When the gas-phase ligand exchange Pt(CH3)2(cod) + AlH3 → PtH(CH3)(cod) + AlH2(CH3) (cod: 1,5-cyclooctadiene) is calculated with ωB97M-V//ωB97X-D3(BJ) (remark: not checked against measurements), the reaction enthalpy ΔHr (298 K) is -40.9 kJ mol⁻¹, the Gibbs free energy change for the reaction at 100 °C and 1 bar is -54.8 kJ mol⁻¹, the Gibbs free energy change for the reaction at 200 °C and 1 bar is -58.2 kJ mol⁻¹, the Gibbs free energy change for the reaction at 300 °C and 1 bar is -61.5 kJ mol⁻¹ and the Gibbs free energy change for the reaction at 400 °C and 1 bar is -64.8 kJ mol⁻¹.

When the reaction of Pt(CH2CHCH2)2 with CH3OH to form Pt(CH2CHCH2)(CH3O) and CH3CHCH2 in the gas phase is calculated with CCSD(T)//ωB97X-D3(BJ) (remark: the same calculation in ωB97M-V missed its lab check on transition metals' reaction enthalpies), the reaction enthalpy ΔHr (298 K) is 67.8 kJ mol⁻¹.

When the gas-phase reaction CH3CHO → CH3 + HCO is calculated with rev-vdW-DF2//PBE0-D3(BJ), the heat of reaction, ΔH, at 298 K is 349.1 kJ mol⁻¹.

When the gas-phase reaction IrO2 → IrO + O is calculated with r²SCAN-D4//PBE0-D3(BJ) (remark: not checked against measurements; spin-orbit coupling is treated only roughly), the heat of reaction, ΔH, at 298 K is 549.2 kJ mol⁻¹.

When the gas-phase reaction GeH3(iBu) → GeH2 + isobutane is calculated with ωB97M(2)//PBE0-D3(BJ) (remark: not checked against measurements), the ΔrH(298 K) is 135.5 kJ mol⁻¹.

We ran ωB97M-V//PBE0-D3(BJ) on the gas-phase reaction CH3NHCHCH2 → CH3NCHCH2 + H (remark: not checked against measurements) and found that its heat of reaction, ΔH, at 298 K is 360.0 kJ mol⁻¹.

When the gas-phase reaction cyclo[C(CH2)CHCHCHCH] → cyclo[C(CH)CHCHCHCH] + H is calculated with rev-vdW-DF2//PBE0-D3(BJ), the heat of reaction, ΔH, at 298 K is 463.7 kJ mol⁻¹.

We ran PBE0-D3(BJ)//ωB97X-D3(BJ) on the gas-phase reaction Mo(N(CH3)2)4 + SiH3NHSiH3 → Mo(N(SiH3)2)(N(CH3)2)3 + HN(CH3)2 (second reactant: a molecular model of an imide bridge; surface modeled: silicon nitride) (remark: not checked against measurements) and found that its reaction enthalpy ΔHr (298 K) is -8.6 kJ mol⁻¹.

We ran r²SCAN-D4//ωB97X-D3(BJ) on the gas-phase ligand exchange WCl5 + Si2H6 → WHCl4 + SiH3SiH2Cl (remark: not checked against measurements; strong spin-orbit coupling is left out) and found that its reaction enthalpy ΔHr (298 K) is 7.7 kJ mol⁻¹.

When gas-phase ligand exchange between SiH2I2 and Al(CH3)3 to form SiH2ICH3 and Al(CH3)2I is calculated with ωB97M-V//ωB97X-D3(BJ) (remark: not checked against measurements), the reaction enthalpy ΔHr (298 K) is -90.8 kJ mol⁻¹, the Gibbs free energy change for the reaction at 100 °C and 1 bar is -93.8 kJ mol⁻¹, the Gibbs free energy change for the reaction at 200 °C and 1 bar is -95.0 kJ mol⁻¹, the Gibbs free energy change for the reaction at 300 °C and 1 bar is -96.2 kJ mol⁻¹ and the Gibbs free energy change for the reaction at 400 °C and 1 bar is -97.5 kJ mol⁻¹.

We ran CCSD(T)//PBE0-D3(BJ) on the gas-phase reaction Ta(CH3O)5 → Ta(CH3O)3(HCHO) + CH3OH (remark: not checked against measurements) and found that its heat of reaction, ΔH, at 298 K is 188.4 kJ mol⁻¹.

When the gas-phase reaction HN(CH3)2 + Si(CH3)(OSiH3)3 → CH4 + Si(OSiH3)3(N(CH3)2) (second reactant: a molecular model of a methyl; surface modeled: a low-k organosilicate) is calculated with r²SCAN-D4//ωB97X-D3(BJ) (remark: not checked against measurements), the reaction enthalpy ΔHr (298 K) is -67.5 kJ mol⁻¹.

We ran r²SCAN+rVV10//PBE0-D3(BJ) on the gas-phase reaction Al(CH3CH(CH3)O)(CH3)2 → AlH(CH3)2 + CH3C(CH3)O (remark: the same calculation in ωB97M-V missed its lab check) and found that its heat of reaction, ΔH, at 298 K is 192.9 kJ mol⁻¹.

When the gas-phase reaction SiI3OC(CH3)(CHC(CH3)(O)) → SiI2OC(CH3)(CHC(CH3)(O)) + I is calculated with r²SCAN-D4//PBE0-D3(BJ), the heat of reaction, ΔH, at 298 K is 127.7 kJ mol⁻¹.

We ran ωB97M-V//ωB97X-D3(BJ) on the gas-phase reaction CoCp2 + SiH(NH2)3 → CoHCp + Si(NH2)3(cyclo[CHCHCHCHCH]) (second reactant: a molecular model of a hydride on nitride; surface modeled: silicon nitride) (remark: not checked against measurements) and found that its reaction enthalpy ΔHr (298 K) is 133.4 kJ mol⁻¹, its Gibbs free energy change for the reaction at 100 °C and 1 bar is 117.7 kJ mol⁻¹, its Gibbs free energy change for the reaction at 200 °C and 1 bar is 113.2 kJ mol⁻¹, its Gibbs free energy change for the reaction at 300 °C and 1 bar is 108.5 kJ mol⁻¹ and its Gibbs free energy change for the reaction at 400 °C and 1 bar is 103.7 kJ mol⁻¹.

When the gas-phase silylation reaction SiCl4 + SiH4 → SiH3SiCl3 + HCl is calculated with PW6B95-D3(BJ)//ωB97X-D3(BJ) (remark: not checked against measurements), the reaction enthalpy ΔHr (298 K) is 83.6 kJ mol⁻¹.

When the gas-phase reaction Ga(NEtMe)3 → GaH(NEtMe)2 + MeN=CHMe is calculated with CCSD(T)//PBE0-D3(BJ) (remark: not checked against measurements), the ΔrH(298 K) is 89.4 kJ mol⁻¹.

When the gas-phase reaction InMe2(iPr) → InHMe2 + propene is calculated with ωB97M-V//PBE0-D3(BJ) (remark: not checked against measurements), the ΔrH(298 K) is 77.9 kJ mol⁻¹, the Gibbs energy change on reaction at 298 K and 1 bar is 34 kJ mol⁻¹, the Gibbs energy change on reaction at 500 K and 1 bar is 2 kJ mol⁻¹ and the Gibbs energy change on reaction at 700 K and 1 bar is -31 kJ mol⁻¹.

We ran ωB97M(2)//PBE0-D3(BJ) on the gas-phase reaction AlMe2Cl + NH3 → AlMe2(NH2) + HCl (remark: not checked against measurements) and found that its ΔrH(298 K) is 71.0 kJ mol⁻¹.

When the gas-phase reaction ScH3 + NH3 → ScH2(NH2) + H2 is calculated with ωB97M-V//PBE0-D3(BJ) in PySCF (remark: not checked against measurements), the ΔrH(298 K) is -115.8 kJ mol⁻¹.

When the reaction of MoO2I2 with CH3OH to form MoO2(CH3O)I and HI in the gas phase is calculated with PW6B95-D3(BJ)//ωB97X-D3(BJ) (remark: the same calculation in ωB97M-V missed its lab check on transition metals' reaction enthalpies), the reaction enthalpy ΔHr (298 K) is 11.5 kJ mol⁻¹.

We ran PW6B95-D3(BJ)//ωB97X-D3(BJ) on the gas-phase abstraction Pt(MeCp)(CH3)3 + H → Pt(cyclo[C(CH2)CHCHCHCH])(CH3)3 + H2 (remark: the same calculation in ωB97M-V missed its lab check on transition metals' reaction enthalpies) and found that its reaction enthalpy ΔHr (298 K) is -53.9 kJ mol⁻¹.

When gas-phase ligand exchange between NbF5 and TiCl4 to form NbClF4 and TiCl3F is calculated with r²SCAN-D4//ωB97X-D3(BJ) (remark: not checked against measurements), the reaction enthalpy ΔHr (298 K) is 3.1 kJ mol⁻¹.

When the gas-phase reaction Co(EtCp)2 → Co(EtCp) + EtCp is calculated with rev-vdW-DF2//PBE0-D3(BJ) (remark: not checked against measurements; a ground state's spin is unsure), the heat of reaction, ΔH, at 298 K is 404.3 kJ mol⁻¹.